Calculations on N_{C} in orthorhombic Ti3AuC (space group #63) (1 out of 6) with r2SCAN+SOC yield a density of states within about 0.4 eV of the Fermi level of 0.692 states/eV per atom.
With r2SCAN, we obtain for a (010)-cut slab of Pd6Cu5Ge (thickness ≈ 13 Å, indices referred to the ordered cell, Pt substituted for the outermost Cu) a density of states within about 0.2 eV of the Fermi level of 0.481 states/eV per atom.